First-principles data

## Ge vacancy near the HfO2/Ge(001) interface, Ge region, 7.5 Å from its upper (001) boundary with HfO2 (interface no. 1), 4 Ge in the site's first coordination shell
HISS results
remark: one site in one model; a nearby site is lower; a lower state of another sort isn't counted; not converged with the cell's size; the same calculation in HSE06 missed its lab check
energy of the 0/-1 charge transition level above the valence-band maximum of germanium: 0.38 eV

## gaseous SnMe(OH)3, name: trihydroxo(methyl)tin
binary-encounter-Bethe (BEB) theory on G0W0 levels//ωB97X-D3(BJ) results
remark: not checked against measurements
electron-impact total ionization cross section (TICS) at 12 eV: 0.121 Å²
electron-impact total ionization cross section (TICS) at 15 eV: 1.20 Å²
electron-impact total ionization cross section (TICS) at 20 eV: 3.91 Å²
electron-impact total ionization cross section (TICS) at 30 eV: 7.92 Å²
electron-impact total ionization cross section (TICS) at 50 eV: 11.5 Å²
electron-impact total ionization cross section (TICS) at 70 eV: 12.5 Å²

## N_O near the Al2O3/GaN(0001) interface, depth 1.1 Å in a-Al2O3 from interface 2 with the N face (000-1) of GaN, site with 3 Al neighbours
HSE06 results
remark: one site in one model; shallow levels aren't counted
energetically favoured charge state with EF at the top of the GaN valence band: 1 e
favored charge state under n-type-limit conditions, EF = EC of GaN: -1 e

## Na-doped monoclinic ZrO2 (P21/c) with Na on 6.25% of cation sites and charge-compensating vacancies on 4.69% of O sites, fully relaxed, single Zr30Na2O61 SQS
r2SCAN+rVV10 results
effective coordination number of Na: 5.3
d_mean(Na), bond length: 2.270 Å
effective coordination number of Zr: 6.5
d_mean(Zr), bond length: 2.131 Å
effective coordination number of O: 3.4
d_mean(O), bond length: 2.137 Å

## non-crystalline In–Ga–Zn oxide with [In]:[Ga]:[Zn] = 2:1:2, O atom (bonded to 2 In and 2 Zn; 2.67 Å from the defect) at an O vacancy (charge 0; the missing O was bonded to 2 In and 1 Zn; nearest metals In at 1.9 Å, Zn at 2.3 Å, Zn at 2.6 Å, In at 2.7 Å and Zn at 3.2 Å)
r²SCAN results
remark: such values missed their lab check; a learned potential made the glass; it may ionize in a larger cell
¹⁷O QCC (C_Q): 3.37 MHz
asymmetry parameter η of the electric field gradient tensor: 0.30

## non-crystalline In–Ga–Zn oxide with [In]:[Ga]:[Zn] = 1:3:2, Zn atom (neighbours O at 1.97, 1.97, 2.01 and 2.10 Å; nearest metal Ga at 3.11 Å; 3.7 Å from the defect) at an O vacancy with one H 3.9 Å away (charge 0; as H on metal; the missing O was bonded to 2 Ga and 1 Zn; the metals nearest to the vacant site are Zn at 1.4 Å, Ga at 1.9 Å, Ga at 2.3 Å, Zn at 3.1 Å and Zn at 3.7 Å)
HSE06 on r2SCAN geometries results
remark: not checked against measurements; a learned potential made the glass; the isotropic part lacks core polarization; this form is never the stable one in HSE06
isotropic part of the ⁶⁷Zn hyperfine interaction: 11.4 MHz
smallest-magnitude principal value of the ⁶⁷Zn hyperfine tensor: 10.5 MHz
principal ⁶⁷Zn HFCC (middle in magnitude): 10.6 MHz
largest-magnitude ⁶⁷Zn A-tensor principal component: 13.0 MHz

## wurtzite GaN with 4.17% Be and 4.17% Si on the cation sublattice, cell relaxed to zero stress, single Ga44Be2Si2N48 SQS, all units switched together via the layered hexagonal phase
LDA results
remark: the same calculation in r2SCAN+rVV10 missed its lab check; real films switch at far lower fields
intrinsic switching field from the maximum slope of the energy path, forward: 39.3 MV/cm
intrinsic Ec from the steepest slope of the path (backward): 39.4 MV/cm

## Al3Li (Pm-3m), added Al atom, having replaced one Li by kick-out, that Li pushed off its site
RPBE + defect scattering theory results
remark: not checked against measurements; less reliable, as a host atom has left its site
specific residual resistivity (dilute limit): 4.03 μΩ cm per at.%

## monoclinic ZrO2, substitutional strontium impurity at the zirconium site next to a substitutional nitrogen impurity at the oxygen site, charge +2, spin 1/2, on the O site with 3 Zr at a mean 2.09 Å, about C1 symmetry, nucleus: O with 1 N at 1.34 Å and 3 Zr at 2.29 to 2.61 Å, 1.34 Å from the atom with the most spin
HSE06 results
principal component of A(¹⁷O) with the smallest absolute value: 9.22 MHz
¹⁷O principal hyperfine coupling constant (middle by magnitude): 11.8 MHz
principal component of A(¹⁷O) with the largest absolute value: -89.1 MHz
core-polarisation term of the isotropic ¹⁷O HFCC: 25.6 MHz

## SiH2(NHtBu)2 adsorbed on bare hexagonal La2O3(0001), not dissociated, surface concentration 0.83E14 cm-2
r2SCAN+rVV10 results
Bader charge on the adsorbate (net, positive for electron loss): 0.10 e
vacuum level shift upon adsorption: -0.15 eV

## a-In-Ga-O (cation ratio In:Ga = 1:1), O atom (bonded to 3 Ga at 1.85 to 1.95 Å), defect-free, melt-quenched sample 5
LAK on r2SCAN geometries results
remark: such values missed their lab check; a learned potential made the glass
¹⁷O QCC (C_Q): 4.78 MHz

## amorphous HfO2 on amorphous InGa3Zn2O8, O atom (bonded to 1 Si at 1.62 Å, 1 Ga at 2.16 Å and 1 In at 2.18 Å; bonded to the added Si; 2.5 Å into the amorphous InGa3Zn2O8 from the interface) at Si on Ga's site with added H (charge +2; 1.8 Å into the amorphous InGa3Zn2O8 from the interface) in a stack
HSE06 results
remark: one small model of the interface; includes a wider rearrangement of the stack
O IAO charge (ground state): -0.87 e

## Ir(111), with a quarter layer of O in fcc hollows (2×2), surface Ir atom (bonded to 9 Ir, and to O of the adsorbate; 1.2 Å below the adsorbate-free surface's top heavy atom) beside intact adsorbed tBuOH, coverage 0.98 per nm²
r2SCAN on r2SCAN+rVV10 geometries results
Ir Bader charge (ground state): 0.13 e
Bader charge of Ir with the core hole (hole charge included): -0.03 e

## Ge-doped ZnO (P63mc, 2.08% of Zn sites substituted, 8.8×10²⁰ cm⁻³), periodically repeated neutral impurity with 3m point symmetry, at the pure host's r2SCAN lattice constants, SOC not included
LAK on r2SCAN geometries results
remark: not checked against measurements
relative band velocity at EF (doped/undoped, with the dopant-array band-folding correction): 0.99
unfolded spectral weight at the Fermi wave vector kF: 93 %
fraction of the band's weight on germanium at the Fermi surface: 2.6 %
contribution of the replaced host atom to the band at the Fermi surface before doping: 0.9 %

## the reaction SiH2OH* → SiHOH* + H* on Ru(10-11)
harmonic transition-state theory on RPBE//rev-vdW-DF2 results
decadic logarithm of the forward rate coefficient in s⁻¹ at 200 °C: 12.8
decadic logarithm of the forward rate coefficient in s⁻¹ at 300 °C: 12.8
decadic logarithm of the forward rate coefficient in s⁻¹ at 400 °C: 12.8
log10 of the backward rate constant in site⁻¹ s⁻¹ at 300 °C and unit coverages: 10.4

## bilayer of SnSSe (Se-Sn-S from the bottom) on GaSe midway between AbbA BaC and AbbA CbA stacking, stacking sequence read from the bottom up, capital letters denote anions, lattice-matched by strain
HSE06-D3(BJ) on r2SCAN+rVV10 geometries results
remark: not checked against measurements
electrostatic potential difference (vacuum above minus vacuum below): -344.3 mV

## a-Ga-Zn-O (cation ratio Ga:Zn = 1:2), Zn atom (bonded to 4 O; 3.50 Å from the defect) at an O vacancy (charge +2; the missing O was bonded to 1 Ga and 2 Zn; nearest metals Zn at 2.4 Å, Ga at 2.4 Å, Zn at 3.0 Å, Zn at 3.2 Å and Zn at 3.5 Å)
r²SCAN results
remark: not checked against measurements; a learned potential made the glass; without the cell's charged background, about 0.2 eV higher per unit of positive charge; with the core hole its sign may differ
ΔEB(Zn 1s, initial state) with respect to the pristine-film Zn average: 0.58 eV
defect-induced initial-state shift in the Zn 1s binding energy of the same atom: 0.22 eV

## α-cristobalite SiO2(101) with 4.9 single silanols per nm², band of the bend of OH bonded to Al and Si (mixed with the rock of CH3 bonded to Al; the lower in wavenumber of 2 such; one mode per cell) at the reacting site after the step O-SiMe3* + AlMe3 → O-AlMe2* + SiMe4 (earlier: SiMe3(NMe2) binds at O-H and loses NMe2 as HNMe2), 1.6 nm² cell
rev-vdW-DF2 results
remark: not checked against measurements; the product may have lower forms; less sure, as it couples to atoms that were held
IR band intensity per simulation cell (electric field along the surface normal): 5.0 km/mol

## 4H-SiC(0001) with hydrogen surface termination, reaction Cl(g) + H* → HCl(g) (abstraction by a radical) at a surface Si atom, 0.98 nm² surface cell
HSE06-D3(BJ)//r2SCAN+rVV10 with a ωB97M-V cluster correction results
remark: r2SCAN+rVV10 missed its lab check on barriers; no saddle was found
overall energy barrier including desorption (largest rise from any state to a subsequent one): 0.18 eV

## gaseous Co(MeCp)(CO), name: carbonyl(methylcyclopentadienyl)cobalt
binary-encounter-Bethe (BEB) theory on G0W0 levels//ωB97X-D3(BJ) results
remark: not checked against measurements
k_ion (Maxwellian electrons, kBT = 2 eV): 9.3e-16 m³/s
k_ion (Maxwellian electrons, kBT = 3 eV): 5.6e-15 m³/s
k_ion (Maxwellian electrons, kBT = 5 eV): 3.1e-14 m³/s
k_ion (Maxwellian electrons, kBT = 10 eV): 1.5e-13 m³/s

## the aqueous cleavage of the Nb-O bond of NbO(OH)2-ONbO(OH)2 (a cluster model of Nb2O5) by OH⁻, 3 further explicit waters, etchant at 1 mol/L, hydrolysis
ωB97M-V/C-PCM//B3LYP-D4 results
remark: this method missed its lab check; in ωB97M-V/SMD it lies below a neighboring minimum, so is no barrier from that side; includes the metal's uptake of water; the metal may hold too few waters; forms with a further bridge, which can be much lower, were left out
ΔGTS relative to the free reactants for Nb–O bond scission at 25 °C: -101.8 kJ/mol

## gas-phase dissociative ionization e⁻ + V(SMe)4 → V(SMe)3⁺ (rearranged) + SMe + 2 e⁻
ωB97M-V//ωB97X-D3(BJ) results
remark: not checked against measurements
Eth (thermochemical, 0 K): 9.79 eV

## 4-atom Nb cluster on clean beta-phase Mo2N(001), lowest-energy geometry found, no chemical reaction with the support
RPBE results
remark: the same calculation in r2SCAN+rVV10 missed its lab check
average adatom–adatom binding energy per atom of the cluster, isolated-adatom reference (positive = attractive): 0.84 eV
ΔE per atom relative to bulk metal: 0.95 eV
binding energy per atom relative to free atoms (positive = bound): 5.44 eV

## conversion of adsorbed N2H4 to 2 NH2 adsorbates on acac/Rh(211) at a surface ligand density of 1.7 nm⁻², 1.78 nm² cell, acac: acetylacetonate
rev-vdW-DF2 results
remark: not checked against measurements
ΔEr (each adsorbed species calculated separately): -1.89 eV

## gaseous TeH(NEt2), name: (diethylamido)hydridotellurium
r2SCAN-D4//ωB97X-D3(BJ) results
remark: not checked against measurements
ionization energy without geometry relaxation: 7.95 eV
adiabatic electron affinity (anion is a weakly bound complex of fragments): 1.01 eV
vertical detachment energy (VDE) of the anion as a loosely bound fragment complex: 2.38 eV

## extra H atom at an interstitial site near the amorphous Al2O3/amorphous SiO2 interface, distance to interface 1 = 3.0 Å, in a-Al2O3, CN(O) = 1 at q = +1, CN(Al) = 2 at q = -1
HSE06 results
remark: one site in one model; its depth differs with its charge; this method missed its lab check
ε(+1/-1) − E_VBM, a-Al2O3: 3.77 eV
(+1/-1) charge transition level below the CBM of amorphous Al2O3: 1.66 eV
ε(+1/-1) − E_VBM, a-SiO2: 4.29 eV
(+1/-1) charge transition level below the CBM of amorphous SiO2: 3.18 eV

## chromium adatom on graphene
transition-state theory on PBEsol results
remark: the same calculation in r2SCAN+rVV10 missed its lab check on barriers; the prefactor is assumed, and may be tenfold off; only a scale, as the barrier is under 3 kT
jump rate per path along the easiest diffusion direction at 25 °C: 3.9e+11 s⁻¹
jump rate per path along the easiest diffusion direction at 100 °C: 8.5e+11 s⁻¹
jump rate per path along the easiest diffusion direction at 250 °C: 2.3e+12 s⁻¹
jump rate per path along the easiest diffusion direction at 400 °C: 4.1e+12 s⁻¹

## (O2)_i in a-InZnO (In:Zn = 1:1), at a site beside a void where it rests at charge 0 as a triplet O2 molecule, with O bonded to Zn at 2.30 Å, In at 2.46 Å, and O bonded to Zn at 2.47 Å
DD-PBE0 results
remark: a learned potential made the glass; not checked against measurements, and a related check on crystals missed; one site in one model; includes a lasting rearrangement of the glass
transition level ε(−/2−) measured down from the CBM: 1.13 eV

## H/Si(110) (initially one H atop each surface Si) with 3.2 × 10¹⁴ cm⁻² of added HCl, recoil ejection of SiHCl2 from the surface, 5.125 eV of recoil energy imparted along the outward normal to the entire SiHCl2 moiety, attached via 1 Si–Si bond with its Si lying 1.43 Å beneath the topmost atom, 1.25 nm² simulation cell, 0 K, single run
r2SCAN molecular dynamics results
ΔE_pot(t = 18.39 fs): 0.60 eV
ΔE_pot(t = 35.99 fs): 1.21 eV
ΔE_pot(t = 55.79 fs): 1.92 eV
ΔE_pot(t = 82.19 fs): 3.01 eV
ΔE_pot(t = 117.39 fs): 3.79 eV

## AlN(10-10) clean surface, reaction Al(CH3)3(g) → Al(CH3)2* + CH3* (dissociative adsorption; Al(CH3)2 goes to the N atom and CH3 to the Al atom) at two top atoms that face each other across a trough (bare Al and bare N), surface cell area 1.23 nm²
r2SCAN+rVV10 results
remark: the saddle may be that of another motion
Bader charge of reacting N (TS): -2.52 e
Bader charge of reacting C (TS): -0.81 e

## V/Ni(100) (single adatom)
transition-state theory on RPBE results
remark: the same calculation in r2SCAN+rVV10 missed its lab check on barriers; functionals disagree on its spin
jump rate per path along the easiest diffusion direction at 25 °C: 23 s⁻¹
jump rate per path along the easiest diffusion direction at 100 °C: 4000 s⁻¹
jump rate per path along the easiest diffusion direction at 250 °C: 1.5e+06 s⁻¹
jump rate per path along the easiest diffusion direction at 400 °C: 3.9e+07 s⁻¹

## the second intermediate in the aqueous cleavage of the Si-N bond of Si(OH)F2-NHSiH3 (a cluster model of silicon nitride) by two HF, 3 further explicit waters, etchant at 1 mol/L, its parts already together, associative path; at this point: adduct
ωB97M-V/SMD//B3LYP-D4 results
Wiberg bond order between the central Si and the leaving N: 0.44
central Si atomic charge (IAO): 2.01 e
IAO atomic charge on the departing N atom: -0.95 e